First-principles data

formula	case	method	remark	result
GaN(0001), with three F for every four top Ga atoms	etch step *GaF + HF(g) → *GaF-F + H (on 1 N) (HF splitting its H-F bond), 1.05 nm² cell, N site starting with 1.95, 1.95, 1.95 and 1.97 Å bonds to Ga	r²SCAN+rVV10	the polar slab has an unscreened field; the saddle covers only a later part of the step	Bader charge of the reacting N atom at the transition state -1.68 e; Bader charge of the reacting Ga atom at the transition state 1.81 e; Bader charge of the reacting F atom at the transition state -0.71 e; Bader charge of the reacting H atom at the transition state 0.60 e
amorphous Si3N4 with 4.3 × 10¹⁴ F/cm² and 4.3 × 10¹⁴ NH/cm²	reaction N-H* + MoCl5 → N-MoCl4* + HCl, 1.16 nm² of surface per supercell	r²SCAN+rVV10	one patch of a glass that a learned potential made; the slab has a lower form	Bader charge of the reacting N atom at the transition state -1.94 e; Bader charge of the reacting H atom at the transition state 0.41 e; Bader charge of the reacting Mo atom at the transition state 2.14 e; Bader charge of the reacting Cl atom at the transition state -0.49 e
clean tungsten (110) surface	reaction [C7H7N]H* + HfCl4 → [C7H7N]HfCl3* + HCl at a full inhibitor layer of p-toluidine (bound by toluidine → C7H8N* + ½ H2; 2.0 per nm²), 1.48 nm² of surface per supercell	r²SCAN+rVV10	-	Bader charge of the reacting N atom at the transition state -1.29 e; Bader charge of the reacting H atom at the transition state 0.37 e; Bader charge of the reacting Hf atom at the transition state 2.40 e; Bader charge of the reacting Cl atom at the transition state -0.49 e